Simulation summary

We ran r2SCAN meta-GGA on Hf2ZrCN2 (P3m1) and found that its length of lattice vector a is 3.248 Å, its c-axis length is 7.946 Å, its density ρ is 11.17 g cm⁻³, its ⟨d_NN⟩ is 2.259 Å, its distance from zirconium to the closest atom in its first coordination shell is 2.308 Å and its longest Zr–neighbour distance in the first coordination sphere is 2.370 Å.

When SnSTe (P-3m1) is calculated with HSE06 hybrid DFT, the calculated energy gap is 0.00 eV.

When BaZrF6 (Fm-3m) is calculated with HSE06 hybrid DFT, the calculated energy gap is 9.18 eV.

When TaAlPt3 (Cmcm) (on the lattice of TaAlRu3) is calculated with r2SCAN meta-GGA, the density of electronic states g(E) within roughly 0.2 eV on either side of the Fermi level is 0.393 states/eV per atom.

When Sc2Si4O11 (P-1) is calculated with rVV10, the enthalpy of formation is -3.02 eV/atom.

We ran HISS on NiB (Cmcm) (remark: without LO-TO splitting) and found that its highest Γ-point phonon frequency is 818 cm-1.

We ran r2SCAN+D3(BJ)-ATM on Mg2TaN3 (C2/m) and found that its static dielectric constant κ is 53.8.

When SrCuZnGa (R3m) is calculated with PET-OMat-S (machine-learned potential), the elastic modulus C44 is 12.60 GPa, the Poisson's ratio ν_H in the Hill approximation is 0.284, the v_L (polycrystal) is 3.629 km/s, the speed of sound (shear waves, polycrystal) is 1.991 km/s and the Debye temperature from elastic wave velocities is 234.6 K.

We ran DFT-LDA on YRh4P3 (P4/mmm) and found that its mean atomic volume is 14.4 A^3/atom.

When NdSeF (Cmme) (on the lattice of NdTeF) is calculated with N12, the max. atomic spin moment m_s is 3.094 μ_B.

When Mo3Co3Al2 (R32) (at 12 GPa) is calculated with PET-OMat-S (machine-learned potential), the mean atomic volume is 12.8 A^3/atom.

We ran PET-OMat-S (machine-learned potential) on PdIn2SnBi (P3m1) (on the lattice of CuIn2SnBi) (remark: without LO-TO splitting) and found that its highest Γ-point phonon frequency is 152 cm-1.

When ordered WS1.5Se0.5 (P3m1) is calculated with rev-vdW-DF2, the density ρ is 8.057 g cm⁻³, the ⟨d_NN⟩ is 2.439 Å, the length of lattice vector a is 3.203 Å, the c-axis length is 12.59 Å and the ⟨d⟩ from the W site to its 6 NNs is 2.448 Å.

When FeGaGe (F-43m) is calculated with HISS, the calculated energy gap is 0.00 eV.

We ran r2SCAN+rVV10 on PtAu2Zn3 (P4/mmm) and found that its density of electronic states g(E) within roughly 0.2 eV on either side of the Fermi level is 0.276 states/eV per atom.

When CrIr3 (Pm-3m) (+2% uniaxial strain along [111]) is calculated with SCAN, the density of electronic states g(E) within roughly 0.2 eV on either side of the Fermi level is 0.680 states/eV per atom, the average v_F is 5.790 10⁵ m/s, the spin polarisation near the Fermi level is 38.54 % and the max. atomic spin moment m_s is 2.369 μ_B.

We ran HSE06+D3(BJ) on TiSnS2Se2 (Pm) (at 6 GPa) and found that its mean atomic volume is 19.3 A^3/atom.

We ran HSE06 hybrid DFT on Zr3NbPd2 (P4/mmm) and found that its enthalpy of formation is -0.45 eV/atom.

When HgN2 (C2/m) is calculated with RPA@r2SCAN (remark: doubtful: it includes the strain energy of another functional's geometry), the enthalpy of formation is 0.05 eV/atom.

When Na2PtSe2 (Cmc2_1) (+2.4% uniaxial strain along [010], other dimensions held) is calculated with HSE06 hybrid DFT, the ⟨d_NN⟩ is 2.689 Å, the distance from platinum to the closest atom in its first coordination shell is 2.472 Å and the longest Pt–neighbour distance in the first coordination sphere is 2.475 Å.

When CaCo2SiGa (I4mm) (on the lattice of CaCo2SiSb) is calculated with DFT-LDA, the density of electronic states g(E) within roughly 0.2 eV on either side of the Fermi level is 0.557 states/eV per atom.

When CsNO2 (Imm2) is calculated with Hartree-Fock, the lowest ω_opt(Γ) (< 0 if imaginary) is 68.33 cm-1.

We ran DD-PBE0 on CsC (P-62m) and found that its calculated energy gap is 5.56 eV.

We ran PBEsol+D3(BJ) on ordered GaP0.75Sb0.25 (I-42m) and found that its mean atomic volume is 21.8 A^3/atom.

We ran OFR2 on VW (Fd-3m) and found that its calculated energy gap is 0.00 eV.

We ran DFT (PBEsol) on ordered AlP0.5As0.5 (P3m1) (at 2 GPa) and found that its mean atomic volume is 21.2 A^3/atom.

When Pb2MgSSe2 (Imm2) is calculated with SevenNet-l3i5 (machine-learned potential), the lowest ω_opt(Γ) (< 0 if imaginary) is 26.72 cm-1.

When Y2NiZn (P4/mmm) is calculated with HSE06 hybrid DFT, the density of electronic states g(E) within roughly 0.2 eV on either side of the Fermi level is 0.454 states/eV per atom.

When RbKP2F8 (C2) is calculated with PET-MAD-S 1.6 (machine-learned potential) (remark: without LO-TO splitting), the highest Γ-point phonon frequency is 785 cm-1.

When BeZn2S3 (Imm2) (at 3 GPa) is calculated with TM (remark: doubtful: the cell isn't fully relaxed), the mean atomic volume is 16.9 A^3/atom.

When Sn3As2P (C2/m) is calculated with HSE06 hybrid DFT, the calculated energy gap is 0.60 eV.

We ran DFT (PBEsol) on Zr2TiMnAl3 (P6mm) and found that its elastic modulus C13 is 59.04 GPa, its elastic modulus C33 is 208.6 GPa, its elastic modulus C44 is 80.00 GPa, its highest phonon frequency at q = 0 for the cell used in the calculation is 489.8 cm-1, its max. atomic spin moment m_s is 1.999 μ_B and its Poisson's ratio ν_H in the Hill approximation is 0.208.